Q: What does r2SCAN give for HfO16Sn12Sr3 in P1, #1?
A: The theoretical density is 5.86 g/cc, the formation energy with respect to competing phases is 210 meV atom⁻¹ and the crystal binding energy relative to isolated atoms is 4.76 eV per atom.

Q: What does r2SCAN give for Al2Ni6Y3 in Im-3m, #229?
A: The theoretical density is 6.38 g/cc, the formation energy with respect to competing phases is -14 meV atom⁻¹, the crystal binding energy relative to isolated atoms is 4.84 eV per atom and the DOS at the Fermi level is 0.55 per eV per atom.

Q: What does r²SCAN+rVV10 give for rock-salt lutetium monotelluride?
A: The theoretical density is 9.35 g/cc, the formation energy with respect to competing phases is 68 meV atom⁻¹, the crystal binding energy relative to isolated atoms is 4.81 eV per atom and the DOS at the Fermi level is 0.53 per eV per atom.

Q: What does r²SCAN+rVV10 give for Sc6In2N in Fm-3m?
A: The theoretical density is 4.71 g/cc, the formation energy with respect to competing phases is 45 meV atom⁻¹, the crystal binding energy relative to isolated atoms is 4.79 eV per atom and the DOS at the Fermi level is 0.82 per eV per atom.

Task: estimate the r²SCAN+rVV10 result for orthorhombic cobalt ditelluride in Pnnm, #58.
Answer: theoretical density 7.90 g/cc, crystal binding energy relative to isolated atoms 3.53 eV per atom and DOS at the Fermi level 0.256 per eV per atom
When CoTe2 (Pnnm) is measured, the density is 8 g/cm³ (marcasite, from X-ray cell) and the cohesive energy is 3.1 eV per atom (marcasite, atomization enthalpy at 298 K, emf cell).

Q: What does r²SCAN+rVV10 give for Bi2Sn2Te5 in P-3m1, #164?
A: The theoretical density is 7.11 g/cc, the formation energy with respect to competing phases is 3 meV atom⁻¹ and the crystal binding energy relative to isolated atoms is 3.00 eV per atom.

Q: What does r²SCAN+U give for As2Co2O5 in P-1, #2?
A: The theoretical density is 4.76 g/cc.

Task: estimate the r2SCAN result for Ba2Nb4O18Ti3 in P21/c, #14.
Answer: theoretical density 5.20 g/cc, formation energy with respect to competing phases -3 meV atom⁻¹ and crystal binding energy relative to isolated atoms 6.71 eV per atom

Q: What does r²SCAN+rVV10 give for Zr8N5 in P-4m2?
A: The theoretical density is 6.87 g/cc, the formation energy with respect to competing phases is 32 meV atom⁻¹, the crystal binding energy relative to isolated atoms is 7.11 eV per atom and the DOS at the Fermi level is 0.44 per eV per atom.

Task: estimate the r2SCAN result for CrMoNb2 in Immm, #71.
Answer: theoretical density 8.73 g/cc, formation energy with respect to competing phases 200 meV atom⁻¹, crystal binding energy relative to isolated atoms 5.37 eV per atom and DOS at the Fermi level 0.67 per eV per atom

Q: What does r²SCAN+rVV10 give for simonite (As3HgS6Tl)?
A: The theoretical density is 4.99 g/cc, the formation energy with respect to competing phases is 0 meV atom⁻¹ and the crystal binding energy relative to isolated atoms is 3.04 eV per atom.
When it is measured, the density is 5.036 g/cm³ (simonite, single crystal, calculated from cell, X-ray cell).

Q: What does r2SCAN give for NiRhBi2 in P-3m1?
A: The theoretical density is 11.93 g/cc, the formation energy with respect to competing phases is 83 meV atom⁻¹, the crystal binding energy relative to isolated atoms is 3.75 eV per atom and the DOS at the Fermi level is 0.58 per eV per atom.

Task: estimate the r2SCAN result for Ca3CePt4 in I4/mmm.
Answer: theoretical density 10.06 g/cc, formation energy with respect to competing phases 32 meV atom⁻¹, crystal binding energy relative to isolated atoms 5.13 eV per atom and DOS at the Fermi level 0.58 per eV per atom

Q: What does r2SCAN give for antiperovskite Sr3PbO in Pm-3m?
A: The theoretical density is 5.85 g/cc, the formation energy with respect to competing phases is -46 meV atom⁻¹ and the crystal binding energy relative to isolated atoms is 3.88 eV per atom.

Q: What does r2SCAN give for Ge32SSe31 in Pm-3m, #221?
A: The theoretical density is 5.64 g/cc, the formation energy with respect to competing phases is 102 meV atom⁻¹ and the crystal binding energy relative to isolated atoms is 3.34 eV per atom.

Task: estimate the PBEsol result for AlY in Cmcm, #63.
Answer: theoretical density 4.03 g/cc, formation energy with respect to competing phases 32 meV atom⁻¹ and DOS at the Fermi level 1.17 per eV per atom
As measured, it has a density of 3.921 g/cm³ (X-ray density).

Q: What does HSEsol give for Cu7In8NaTe16 in I-4, #82?
A: The theoretical density is 5.89 g/cc and the formation energy with respect to competing phases is 17 meV atom⁻¹.

Q: What does HSE06 give for CrLiMg6O8 in Fm-3m, #225?
A: The theoretical density is 3.78 g/cc and the formation energy with respect to competing phases is -4 meV atom⁻¹.

Q: What does r2SCAN give for CPbZr3 in Cmcm, #63?
A: The theoretical density is 8.39 g/cc, the formation energy with respect to competing phases is -37 meV atom⁻¹, the crystal binding energy relative to isolated atoms is 6.18 eV per atom and the DOS at the Fermi level is 0.45 per eV per atom.

Q: What does r2SCAN give for ScPt5Si in P4/mmm?
A: The theoretical density is 15.89 g/cc, the formation energy with respect to competing phases is -26 meV atom⁻¹, the crystal binding energy relative to isolated atoms is 6.32 eV per atom and the DOS at the Fermi level is 0.31 per eV per atom.

Task: estimate the r²SCAN+U result for alpha-copper iodate.
Answer: theoretical density 5.19 g/cc and formation energy with respect to competing phases -60 meV atom⁻¹
In experiments on it, the density is 5.275 g/cm³ (α, monoclinic).

Q: What does r²SCAN+rVV10 give for rock-salt SnTe in Fm-3m?
A: The theoretical density is 6.45 g/cc, the crystal binding energy relative to isolated atoms is 3.27 eV per atom and the DOS at the Fermi level is 0.002 per eV per atom.
As measured, it has a density of 6.445 g/cm³ (β, cubic) and a cohesive energy of 2.94 eV per atom (heats of formation).

Task: estimate the r²SCAN+rVV10 result for CdCsSe3Y in Cmcm, #63.
Answer: theoretical density 5.08 g/cc, formation energy with respect to competing phases -7 meV atom⁻¹ and crystal binding energy relative to isolated atoms 4.03 eV per atom
Measurements on it find a density of 5.114 g/cm³ (orthorhombic, 153 K, calculated from X-ray cell).

Task: estimate the r²SCAN+rVV10 result for In24RuS36Si11 in P1, #1.
Answer: theoretical density 4.06 g/cc, formation energy with respect to competing phases 134 meV atom⁻¹ and crystal binding energy relative to isolated atoms 3.80 eV per atom